With rev-vdW-DF2 on r2SCAN+rVV10 geometries, we obtain for one Cl atom on free-standing monolayer H-phase MoS₂ with a single S → O substitution in the upper S layer (remark: r2SCAN+rVV10 missed the one such barrier measured; bonds of the sheet break open; new bonds form within the sheet; partly strain, at r2SCAN+rVV10's lattice constant) an energy relative to the free atom (at the transition state for passing through) of 5.96 eV, an energy relative to ½ Cl2 (at the transition state for passing through) of 7.37 eV and an energy relative to an adatom on the pristine sheet (at the transition state for passing through) of 6.95 eV.
Calculations on one Zr atom on free-standing monolayer 1T-PtS2 with two S vacancies, one in each face and as close as they can be with r2SCAN+rVV10 (remark: this method missed its lab check; may not be converged; the empty opening is metastable) yield an energy relative to the free atom (at the transition state for passing through) of -7.24 eV, an energy relative to bulk Zr (at the transition state for passing through) of -1.29 eV and an energy relative to an adatom on the pristine sheet (at the transition state for passing through) of -1.77 eV.
Calculations on one O atom on free-standing monolayer h-BN with a four-atom hole (one N and its three neighbours) whose 6 rim atoms are replaced by O with HSE06-D3(BJ) on r2SCAN+rVV10 geometries (remark: r2SCAN+rVV10 missed the one such barrier measured; the top is that of leaving the landing site, not of the opening itself; changing places with one of the sheet's atoms may be far easier; partly strain, at r2SCAN+rVV10's lattice constant) yield an energy relative to the free atom (at the transition state for passing through) of -0.03 eV, an energy relative to ½ O2 (at the transition state for passing through) of 2.65 eV and an energy relative to an adatom on the pristine sheet (at the transition state for passing through) of 1.37 eV.
Calculations on an isolated S atom on free-standing graphene containing a 21.8° tilt GB composed of five- and seven-membered rings with RPBE-D3(0) on r2SCAN+rVV10 geometries (remark: r2SCAN+rVV10 missed the one such barrier measured; bonds of the sheet break open; partly strain, at r2SCAN+rVV10's lattice constant) yield an energy relative to the free atom (at the transition state for passing through) of 3.59 eV and an energy relative to an adatom on the pristine sheet (at the transition state for passing through) of 4.20 eV.
Calculations on one Si atom on free-standing pristine monolayer h-BN with RPBE-D3(0) on r2SCAN+rVV10 geometries (remark: r2SCAN+rVV10 missed the one such barrier measured; bonds of the sheet break open; partly strain, at r2SCAN+rVV10's lattice constant) yield an energy relative to the free atom (at the transition state for passing through) of 4.28 eV.
Calculations on the system of one C atom and a single unsupported 1H-WS₂ sheet without defects with rev-vdW-DF2 on r2SCAN+rVV10 geometries (remark: r2SCAN+rVV10 missed the one such barrier measured; the top is a crossing of two spin states, not a saddle; partly strain, at r2SCAN+rVV10's lattice constant) yield an energy relative to the free atom (at the transition state for passing through) of -1.14 eV.